DFT results

HSE06 on r2SCAN geometries gives a Ga atom (bonded to 4 O at 1.78 to 1.97 Å) in InGaZnO4 in a low-density amorphous state at 4.75 g/cm³ (defect-free, melt-quenched sample 1) (remark: such values missed their lab check; a learned potential made the glass) a ⁷¹Ga C_Q of 28.2 MHz.

r2SCAN+rVV10 gives the etch step HF(g) → F (on 2 Cu) + H (on 2 Cu) (HF breaking its H-F bond) on clean (100) surface of copper (periodic surface cell, 1.01 nm² in area) a Bader charge of the reacting F atom in the activated complex of -0.69 e and a Bader charge of the reacting H atom in the activated complex of 0.20 e.

HISS predicts that Be replacing In (BeIn) in bixbyite In2O3 (6-fold O-coordinated In site, mean distance 2.19 Å, total magnetic moment 2 μB for q = +1 and 1 μB for q = 0) (remark: the same atoms are lower as another defect; such values missed their lab check) has an emission bandwidth at 0 K for electron capture by a center of charge +1 of 0.50 eV.

transition-state theory on rev-vdW-DF2//r2SCAN+rVV10 gives the ligand transfer F* + AlCl(CH3)2 → Cl* + AlF(CH3)2, which hands Cl to a top Zn atom (originally bonded to 5 F) on ZnF2 surface with (110) orientation (periodic surface cell, 1.65 nm² in area) (remark: r2SCAN+rVV10 missed its lab check on barriers; a higher saddle may lie on the way; a lower path may exist; the products lie above the transition state) a log10 of the kinetic constant in s⁻¹ for the adsorbed molecule passing over the barrier at 150 °C of 8.1, a log10 of the kinetic constant in s⁻¹ for the adsorbed molecule passing over the barrier at 250 °C of 8.8 and a log10 of the kinetic constant in s⁻¹ for the adsorbed molecule passing over the barrier at 350 °C of 9.4.

r2SCAN+rVV10 gives the reaction O-H* + SiCl4 → O-SiCl3* + HCl (first ligand exchange) on OH-terminated α-Al2O3(0001) with a bridging-OH coverage of 15.3 per nm² (slab model with a 1.37 nm² lateral cell) (remark: this method missed its lab check on barriers) a barrier height referenced to the adsorbed state of 0.80 eV, a transition-state energy relative to the separated reactants of 0.36 eV and a maximum uphill energy along the full pathway through desorption, from any state to any later one of 0.80 eV.

detailed balance with unit sticking on RPBE//rev-vdW-DF2 predicts that SiH3Br* on Mo(110) (remark: the same calculation in rev-vdW-DF2 missed its lab check on binding energies; some starts fell apart, so it may be short-lived) has a log10 k_des(200 °C) in s⁻¹ of -3.1, a log10 k_des(300 °C) in s⁻¹ of 0.3 and a log10 k_des(400 °C) in s⁻¹ of 2.7.

transition-state theory on r2SCAN+rVV10 predicts that HfCl4 adsorbed on a full inhibitor layer of bis(dimethylamino)dimethylsilane (bound by SiMe2(NMe2)2 + H* → SiC4H12N* + C2H7N; 3.1 per nm²) on non-crystalline Ta2O5 with 4.7 surface OH groups per square nanometer (1.27 nm² surface unit cell, gas-phase pressure of 10 Pa) (remark: not checked against measurements; one patch of a glass that a learned potential made; the slab has a lower form; with estimated vibrations) has a log10 of the fractional coverage of physisorbed or chemisorbed intact molecules in equilibrium with the gas at 250 °C, not counting reactions of -9.3.

r2SCAN with half a core hole gives an O atom (neighbours Ga at 1.83 Å (which has 4 O), Zn at 1.89 Å (4 O), Zn at 1.95 Å (4 O)) in amorphous 1:3:6 indium-gallium-zinc oxide (quenched structure 2, no defects, broadening of 1 eV, energy axis shifted so the ZnO peak matches experiment) (remark: not checked against measurements; a learned potential made the glass) an O K-edge XANES peak height (absolute cross section, peak 1 of 3) of 0.99 Mb, an O K-edge absorption cross section at the 2nd of 3 peaks of 1.22 Mb and an oxygen K-edge X-ray absorption cross section at peak 3 of 3 of 0.53 Mb.